When Al₂CoRu (P4/mmm, No. 123) (+6.75% shear deformation between [110] and [001]) is calculated with r²SCAN, the lowest zone-centre optic mode frequency (negative when imaginary) is 184.1 cm-1.

We ran SevenNet-0 (machine-learned potential) on BC₂GaLi₂ (P-6m2, No. 187) and found that its lowest zone-centre optic mode frequency (negative when imaginary) is -218.2 cm-1.